Computed values

## Cu5Au2Zn2 [C2]
r2SCAN results
⟨V$_{Bader}$⟩(Cu): 11.9 Å^3
⟨V$_{Bader}$⟩(Au): 18.7 Å^3
⟨V$_{Bader}$⟩(Zn): 11.5 Å^3

## AlAg$_{2}$CaS$_{4}$ [I$\bar{4}$2m, tetragonal]
r2SCAN results
⟨V$_{Bader}$⟩(Ag): 19.9 Å^3
⟨V$_{Bader}$⟩(Ca): 14.2 Å^3
⟨V$_{Bader}$⟩(Al): 5.1 Å^3
⟨V$_{Bader}$⟩(S): 26.9 Å^3

## SrAtF [P4/nmm, tetragonal]
r²SCAN+rVV10 results
⟨V$_{Bader}$⟩(Sr): 18.2 Å^3
⟨V$_{Bader}$⟩(At): 51.8 Å^3
⟨V$_{Bader}$⟩(F): 14.4 Å^3

## Ga$_{2}$Rh$_{4}$FeY [P4/mmm, tetragonal]
r2SCAN results
⟨V$_{Bader}$⟩(Y): 12.5 Å^3
⟨V$_{Bader}$⟩(Fe): 10.3 Å^3
⟨V$_{Bader}$⟩(Rh): 17.7 Å^3
⟨V$_{Bader}$⟩(Ga): 12.8 Å^3

## Pt$_{2}$Li$_{3}$Si [I4$_{1}$/amd, tetragonal]
r2SCAN results
⟨V$_{Bader}$⟩(Li): 3.1 Å^3
⟨V$_{Bader}$⟩(Pt): 27.4 Å^3
⟨V$_{Bader}$⟩(Si): 13.8 Å^3

## CeHO [R$\bar{3}$m, rhombohedral]
r2SCAN results
⟨V$_{Bader}$⟩(Ce): 19.0 Å^3
⟨V$_{Bader}$⟩(O): 14.9 Å^3
⟨V$_{Bader}$⟩(H): 10.8 Å^3

## ScYC [P2$_{1}$/m, monoclinic]
r²SCAN+rVV10 results
⟨V$_{Bader}$⟩(Y): 25.1 Å^3
⟨V$_{Bader}$⟩(Sc): 15.4 Å^3
⟨V$_{Bader}$⟩(C): 20.7 Å^3

## MnCu$_{2}$O$_{4}$ [Fdd2, orthorhombic]
r²SCAN+U results
⟨V$_{Bader}$⟩(Cu): 9.8 Å^3
⟨V$_{Bader}$⟩(Mn): 9.6 Å^3
⟨V$_{Bader}$⟩(O): 12.1 Å^3

## ordered Hf$_{0.5}$Ti$_{1.5}$N [Amm2, orthorhombic]
r2SCAN results
⟨V$_{Bader}$⟩(Hf): 18.1 Å^3
⟨V$_{Bader}$⟩(Ti): 12.1 Å^3
⟨V$_{Bader}$⟩(N): 11.9 Å^3

## Sn$_{4}$AgPd$_{3}$Y$_{2}$ [P$\bar{4}$m2, tetragonal]
r2SCAN results
⟨V$_{Bader}$⟩(Y): 17.9 Å^3
⟨V$_{Bader}$⟩(Pd): 23.2 Å^3
⟨V$_{Bader}$⟩(Ag): 20.7 Å^3
⟨V$_{Bader}$⟩(Sn): 23.1 Å^3

## Sc$_{5}$Si$_{2}$As [I4/mcm, tetragonal]
r2SCAN results
⟨V$_{Bader}$⟩(Sc): 13.3 Å^3
⟨V$_{Bader}$⟩(Si): 27.4 Å^3
⟨V$_{Bader}$⟩(As): 32.9 Å^3

## In$_{3}$CuMg$_{4}$ [P4/mmm, tetragonal]
r2SCAN results
⟨V$_{Bader}$⟩(Mg): 7.4 Å^3
⟨V$_{Bader}$⟩(Cu): 28.9 Å^3
⟨V$_{Bader}$⟩(In): 35.9 Å^3

## Nb$_{3}$Sr$_{2}$Ba$_{5}$O$_{15}$ [I4, tetragonal]
r2SCAN results
⟨V$_{Bader}$⟩(Ba): 23.2 Å^3
⟨V$_{Bader}$⟩(Sr): 15.8 Å^3
⟨V$_{Bader}$⟩(Nb): 9.1 Å^3
⟨V$_{Bader}$⟩(O): 14.4 Å^3

## C$_{14}$H$_{15}$Cl$_{2}$N$_{3}$Zn [P$\bar{1}$, triclinic]
r²SCAN+rVV10 results
⟨V$_{Bader}$⟩(N): 13.1 Å^3
⟨V$_{Bader}$⟩(H): 6.7 Å^3
⟨V$_{Bader}$⟩(Zn): 12.1 Å^3
⟨V$_{Bader}$⟩(C): 10.3 Å^3
⟨V$_{Bader}$⟩(Cl): 33.1 Å^3

## Ga$_{2}$AgMg$_{4}$ [Cmmm, orthorhombic]
r2SCAN results
⟨V$_{Bader}$⟩(Mg): 7.8 Å^3
⟨V$_{Bader}$⟩(Ag): 35.6 Å^3
⟨V$_{Bader}$⟩(Ga): 36.6 Å^3

## ordered Mg$_{0.1875}$Zn$_{0.8125}$ [Amm2, orthorhombic]
r2SCAN results
⟨V$_{Bader}$⟩(Mg): 6.0 Å^3
⟨V$_{Bader}$⟩(Zn): 17.6 Å^3

## Rh4IrPt3 [C2/m]
r2SCAN results
⟨V$_{Bader}$⟩(Rh): 13.3 Å^3
⟨V$_{Bader}$⟩(Ir): 15.0 Å^3
⟨V$_{Bader}$⟩(Pt): 15.5 Å^3

## In$_{3}$Te$_{2}$Se$_{2}$ [C2/m, monoclinic]
r²SCAN+rVV10 results
⟨V$_{Bader}$⟩(In): 19.3 Å^3
⟨V$_{Bader}$⟩(Te): 38.1 Å^3
⟨V$_{Bader}$⟩(Se): 30.2 Å^3

## Zn$_{4}$RuHf$_{5}$ [P4/mmm, tetragonal]
r2SCAN results
⟨V$_{Bader}$⟩(Hf): 15.7 Å^3
⟨V$_{Bader}$⟩(Ru): 22.1 Å^3
⟨V$_{Bader}$⟩(Zn): 18.5 Å^3

## Fe$_{3}$KCl$_{12}$ [R3c, rhombohedral]
r²SCAN+U+rVV10 results
⟨V$_{Bader}$⟩(K): 19.7 Å^3
⟨V$_{Bader}$⟩(Fe): 11.0 Å^3
⟨V$_{Bader}$⟩(Cl): 33.2 Å^3

## RuEuGe [P4/nmm, tetragonal]
r2SCAN results
⟨V$_{Bader}$⟩(Eu): 22.5 Å^3
⟨V$_{Bader}$⟩(Ru): 18.9 Å^3
⟨V$_{Bader}$⟩(Ge): 23.0 Å^3

## Ca4ZnAl3 [Pmm2]
r2SCAN results
⟨V$_{Bader}$⟩(Ca): 16.6 Å^3
⟨V$_{Bader}$⟩(Zn): 37.0 Å^3
⟨V$_{Bader}$⟩(Al): 37.7 Å^3

## Sn$_{2}$Ru$_{2}$CaB [P4/mmm, tetragonal]
r2SCAN results
⟨V$_{Bader}$⟩(Ca): 14.4 Å^3
⟨V$_{Bader}$⟩(Ru): 18.3 Å^3
⟨V$_{Bader}$⟩(Sn): 24.6 Å^3
⟨V$_{Bader}$⟩(B): 10.3 Å^3

## SnVP$_{2}$O$_{8}$ [P2$_{1}$/m, monoclinic]
r²SCAN+U results
⟨V$_{Bader}$⟩(Sn): 10.1 Å^3
⟨V$_{Bader}$⟩(V): 10.5 Å^3
⟨V$_{Bader}$⟩(P): 2.8 Å^3
⟨V$_{Bader}$⟩(O): 14.7 Å^3

## SnRhCu$_{2}$ [P4/mmm, tetragonal]
r2SCAN results
⟨V$_{Bader}$⟩(Cu): 12.1 Å^3
⟨V$_{Bader}$⟩(Rh): 16.9 Å^3
⟨V$_{Bader}$⟩(Sn): 15.9 Å^3

## Ca3Pd2Ag4 [C2/m]
r2SCAN results
⟨V$_{Bader}$⟩(Ca): 14.8 Å^3
⟨V$_{Bader}$⟩(Pd): 26.9 Å^3
⟨V$_{Bader}$⟩(Ag): 25.2 Å^3

## KAuSe [Cmcm]
r²SCAN+rVV10 results
⟨V$_{Bader}$⟩(K): 21.1 Å^3
⟨V$_{Bader}$⟩(Au): 31.2 Å^3
⟨V$_{Bader}$⟩(Se): 33.3 Å^3

## Sc(IO$_{3}$)$_{3}$ (scandium iodate) [R$\bar{3}$, rhombohedral]
r²SCAN+rVV10 results
⟨V$_{Bader}$⟩(Sc): 8.4 Å^3
⟨V$_{Bader}$⟩(I): 16.2 Å^3
⟨V$_{Bader}$⟩(O): 14.6 Å^3

## AlBiSbO$_{6}$ [P$\bar{3}$1c, trigonal]
r2SCAN results
⟨V$_{Bader}$⟩(Bi): 15.6 Å^3
⟨V$_{Bader}$⟩(Al): 3.2 Å^3
⟨V$_{Bader}$⟩(Sb): 8.9 Å^3
⟨V$_{Bader}$⟩(O): 13.2 Å^3

## In(SeO3)F [P2_1/m, monoclinic]
r2SCAN results
⟨V$_{Bader}$⟩(In): 11.1 Å^3
⟨V$_{Bader}$⟩(Se): 17.4 Å^3
⟨V$_{Bader}$⟩(O): 15.0 Å^3
⟨V$_{Bader}$⟩(F): 16.6 Å^3

## GaZnNiMn [F$\bar{4}$3m, cubic]
r2SCAN results
⟨V$_{Bader}$⟩(Mn): 11.7 Å^3
⟨V$_{Bader}$⟩(Ni): 13.3 Å^3
⟨V$_{Bader}$⟩(Zn): 12.6 Å^3
⟨V$_{Bader}$⟩(Ga): 14.2 Å^3

## Al$_{2}$Pd$_{8}$Ti [C2/m, monoclinic]
r2SCAN results
⟨V$_{Bader}$⟩(Ti): 9.7 Å^3
⟨V$_{Bader}$⟩(Pd): 17.4 Å^3
⟨V$_{Bader}$⟩(Al): 6.1 Å^3